Crystal & Symmetry & Method & Result \\
\hline
tetragonal Ge₂MgPtSr & I-4m2, #119 & r2SCAN & elastic constant (C11) 138 GPa; elastic constant (C12) 38.3 GPa; elastic constant (C13) 53.0 GPa; elastic constant (C33) 151 GPa; elastic constant (C44) 55.5 GPa; elastic constant (C66) 38.9 GPa \\
triclinic Br₂IIn & P-1, #2 & r2SCAN+rVV10 & volume 34.2 Å³ per atom \\
cubic RhSnTa & F-43m, #216 & r2SCAN & elastic constant (C11) 273 GPa; elastic constant (C12) 135 GPa; elastic constant (C44) 81.8 GPa \\
monoclinic NiPd₂Pt₆ & C2/m, #12 & r2SCAN & formation energy -0.06 eV per atom \\
triclinic AgO₁₅V₆ & P-1, #2 & r2SCAN+U & nearest neighbours (V–O) 1.58 Å; nearest neighbours (Ag–O) 2.40 Å \\
cubic SrZn & Pm-3m, #221 & r2SCAN & mean Bader basin volume (Sr) 22.1 Å³; mean Bader basin volume (Zn) 36.5 Å³ \\
monoclinic Bi₂Ge₃S₆ & C2/m, #12 & r2SCAN shifted to the HSE06 gap & refractive index at 589 nm (at 12° from c) 3.93; refractive index at 589 nm (at 14° from a) 4.79; refractive index at 589 nm (along b) 4.98 \\
monoclinic As₂Li₂O₈Th & P2₁/c, #14 & r2SCAN + SOC & valence spin splitting 0.00 meV; valence spin splitting coefficient α 0.00 eV Å; conduction spin splitting 0.00 meV; conduction spin splitting coefficient α 0.00 eV Å \\
monoclinic K₃NaO₈W₂ & C2/c, #15 & r2SCAN & cohesive energy with spin-orbit coupling 5.32 eV/atom \\
trigonal Br₆CdMgPb & P-31c, #163 & r2SCAN+rVV10 & mean Bader charge (Pb) 1.25 e; mean Bader charge (Mg) 1.71 e; mean Bader charge (Cd) 1.10 e; mean Bader charge (Br) -0.68 e \\
triclinic C₁₀H₁₁NO₂S & P-1, #2 & r2SCAN+rVV10 & nearest neighbours (C–H) 1.08 Å; nearest neighbours (C–O) 1.21 Å; nearest neighbours (C–N) 1.34 Å; nearest neighbours (C–C) 1.39 Å; nearest neighbours (C–S) 1.77 Å \\
monoclinic Ca₃LaTe₆Y₂ & C2/m, #12 & r2SCAN+rVV10 & resistivity times mean free path along worst axis 33.2 ×10⁻¹⁶ Ω m² \\
monoclinic C₁₀H₂₀Br₂GeS₄ & P2/c, #13 & r2SCAN+rVV10 & elastic constant (C44) 3.6 GPa; elastic constant (C55) 7.7 GPa; elastic constant (C66) 4.2 GPa; elastic constant (C15) 0.0 GPa; elastic constant (C25) 0.6 GPa; elastic constant (C35) -2.4 GPa \\
triclinic C₁₆H₂₀CoO₁₀ & P-1, #2 & r2SCAN+rVV10 & field gradient Vzz (Co) -12.7 ×10²¹ V/m²; field gradient's asymmetry (Co) 0.36; quadrupole coupling size (Co) 129 MHz; highest NQR line (Co) 27.2 MHz \\
SrMgPdAg & R3m & r2SCAN & states at the Fermi level per eV per atom of its element (Sr 4d) 0.49; states at the Fermi level per eV per atom of its element (Pd 4d) 0.12; states at the Fermi level per eV per atom of its element (Ag 4d) 0.026 \\
trigonal AlSi₂Sr & P-3m1, #164 & r2SCAN & volume 22.9 Å³ per atom \\